DFT results

amorphous In-Ga-Zn oxide (In:Ga:Zn = 2:1:1), O atom (bonded to 1 In, 1 Ga and 2 Zn at 1.90 to 2.28 Å), defect-free, quenched sample 5; HSE06 on r²SCAN geometries (remark: such values missed their lab check; a learned potential made the glass); ¹⁷O quadrupolar coupling constant C_Q: -1.94 MHz
amorphous InGaZnO₄ cooled from the melt at 270 K/ps, O atom (bonded to 2 Ga and 2 Zn; 3.86 Å from the defect) at interstitial H (charge -1; as H on metal; nearest metals Zn at 1.6 Å, Zn at 1.8 Å, In at 2.7 Å, Zn at 3.2 Å and Zn at 3.6 Å); LAK on r²SCAN geometries (remark: such values missed their lab check; a learned potential made the glass; the structure isn't a minimum in HSE06; usually not the lowest form at this charge); ¹⁷O quadrupolar coupling constant C_Q: -2.71 MHz
amorphous Ga-Zn oxide (Ga:Zn = 1:2), O atom (bonded to 2 Ga and 2 Zn; 2.93 Å from the defect) at an O vacancy holding one H (charge +1; as H on metal; the missing O was bonded to 2 Ga and 2 Zn; nearest metals Ga at 1.7 Å, Zn at 2.5 Å, Zn at 2.7 Å, Zn at 3.4 Å and Ga at 3.6 Å); DFT (r2SCAN) (remark: such values missed their lab check; a learned potential made the glass; includes a lasting rearrangement of the glass); ¹⁷O quadrupolar coupling constant C_Q: 2.72 MHz; EFG asymmetry parameter η: 0.85
In₂O₃ in the amorphous phase, O atom (bonded to 4 In; 3.35 Å from the defect) at interstitial H (charge -1; as H on metal; nearest metals In at 1.8 Å, In at 1.9 Å, In at 3.2 Å, In at 3.3 Å and In at 3.4 Å); HSE06 on r²SCAN geometries (remark: such values missed their lab check; a learned potential made the glass; usually not the lowest form at this charge; includes a lasting rearrangement of the glass); ¹⁷O quadrupolar coupling constant C_Q: -4.47 MHz
a-In–Ga–Zn–O with cation ratio In:Ga:Zn = 1:3:6, O atom (bonded to 1 In, 1 Ga and 1 Zn at 1.85 to 2.30 Å), pristine, quenched model 4; DFT (r2SCAN) (remark: such values missed their lab check; a learned potential made the glass); ¹⁷O quadrupolar coupling constant C_Q: 4.18 MHz; EFG asymmetry parameter η: 0.60
a-In–Ga–Zn–O with cation ratio In:Ga:Zn = 3:1:2, O atom (bonded to 2 In and 2 Zn; 3.05 Å from the defect) at interstitial H (charge -1; as a hydroxyl; nearest metals Ga at 2.5 Å, In at 2.8 Å, Zn at 2.8 Å, Zn at 3.2 Å and Ga at 3.3 Å); HSE06 on r²SCAN geometries (remark: such values missed their lab check; a learned potential made the glass; it may ionize in a larger cell; metals trap two of the electrons, and in HSE06 such forms are almost never as stable as charge +1); ¹⁷O quadrupolar coupling constant C_Q: -2.27 MHz
Ga₂O₃ in the amorphous phase, O atom (bonded to 3 Ga at 1.86 to 1.97 Å), pristine, quenched model 1; r²SCAN with semicore states (remark: such values missed their lab check; a learned potential made the glass); ¹⁷O quadrupolar coupling constant C_Q: 3.77 MHz
non-crystalline In-Ga oxide of metal composition In:Ga = 1:1, O atom (bonded to 3 In and 1 Ga; 3.23 Å from the defect) at an O vacancy (charge +2; the missing O was bonded to 1 In and 2 Ga; nearest metals In at 2.1 Å, Ga at 2.2 Å, Ga at 2.3 Å, Ga at 2.7 Å and Ga at 3.2 Å); HSE06 on r²SCAN geometries (remark: such values missed their lab check; a learned potential made the glass; includes a lasting rearrangement of the glass; the sign means little, as η is near 1); ¹⁷O quadrupolar coupling constant C_Q: 2.13 MHz
amorphous In-Ga-Zn oxide (In:Ga:Zn = 4:1:1), O atom (bonded to 4 In; 2.42 Å from the defect) at an O vacancy holding one H (charge +1; as H on metal; the missing O was bonded to 4 In; nearest metals In at 2.0 Å, In at 2.3 Å, In at 2.6 Å, In at 2.6 Å and In at 3.5 Å); HSE06 on r²SCAN geometries (remark: such values missed their lab check; a learned potential made the glass); ¹⁷O quadrupolar coupling constant C_Q: -1.61 MHz
a-In–Ga–Zn–O with cation ratio In:Ga:Zn = 1:1:2, O atom (bonded to 1 In, 1 Ga and 2 Zn; 3.12 Å from the defect) at interstitial H (charge +1; as a hydroxyl; nearest metals Zn at 2.6 Å, In at 2.6 Å, In at 2.8 Å, Zn at 2.8 Å and Ga at 3.0 Å); LAK on r²SCAN geometries (remark: such values missed their lab check; a learned potential made the glass); ¹⁷O quadrupolar coupling constant C_Q: 2.02 MHz
a-In–Ga–Zn–O with cation ratio In:Ga:Zn = 2:3:1, O atom (bonded to 1 In and 3 Ga at 1.84 to 2.25 Å), pristine, quenched model 1; r²SCAN with semicore states (remark: such values missed their lab check; a learned potential made the glass); ¹⁷O quadrupolar coupling constant C_Q: 3.35 MHz
amorphous In-Ga oxide (In:Ga = 1:2), O atom (bonded to 3 Ga; 3.81 Å from the defect) (the higher in coupling of 2 such) at an O vacancy holding two H (charge 0; as two H on metals; the missing O was bonded to 4 Ga; nearest metals Ga at 1.6 Å, Ga at 2.1 Å, Ga at 2.3 Å, Ga at 2.3 Å and Ga at 3.2 Å); LAK on r²SCAN geometries (remark: such values missed their lab check; a learned potential made the glass); ¹⁷O quadrupolar coupling constant C_Q: 5.42 MHz